DFT results

the breaking of the silicon–oxygen bond of Si(OSiH3)2(OH)-OH, a cluster mimicking SiO2, by the F⁻ anion with the NH4⁺ cation in water (3 extra explicit H2O, [preassociated etchant] = 1 M, associative mechanism) was studied in ωB97M-V/C-PCM//B3LYP-D4 (remark: this method missed its lab check), where its Gibbs free energy of TS3 (Si-O bond cleavage and H transfer) relative to the separated reactants at 25 °C equals 51.3 kJ mol⁻¹ and its Gibbs free energy of the product complex relative to the separated reactants at 25 °C equals 20.4 kJ mol⁻¹.

cleavage of Si(C(CH3)3)(OH)2-OSiH3 at its Si-O bond by HF accompanied by H3O⁺ in water, as a cluster model for a low-k film or a silane monolayer (3 extra explicit H2O, [preassociated etchant] = 1 M, associative mechanism) was studied in LC-ωPBE-D3(BJ)/SMD//B3LYP-D4 (remark: this method missed its lab check; in ωB97M-V/SMD it lies below a neighboring minimum, so is no barrier from that side), where its G(TS3, H transfer) − G(isolated reactants) at 25 °C equals 59.7 kJ mol⁻¹ and its ΔG_TS4 relative to the sum of the isolated reactants (Si-O scission, T = 25 °C) equals 60.2 kJ mol⁻¹.

hydrolytic Si–N scission mediated by aqueous H3PO4 in a Si(NH2)(OH)2-NH2 cluster representing silicon nitride (associative attack at 1 molar etchant, with 3 more water molecules included explicitly) was studied in ωB97M-V/C-PCM//B3LYP-D4 (remark: this method missed its lab check), where its ΔG‡ for Si-N bond cleavage via TS3 measured from the separated reactants at 25 °C equals -36.0 kJ mol⁻¹.

hydrolytic cleavage of the silicon–germanium bond of the SiGe model compound Si(GeH3)(OH)2-GeH3 by H2O in an aqueous medium (associative pathway in pure water, 4 extra explicit H2O) was studied in PBE0-D3(BJ)/SMD//B3LYP-D4 (remark: this method missed its lab check; in ωB97M-V/SMD it lies below a neighboring minimum, so is no barrier from that side), where its G(TS3, H transfer) − G(isolated reactants) at 25 °C equals 42.2 kJ mol⁻¹.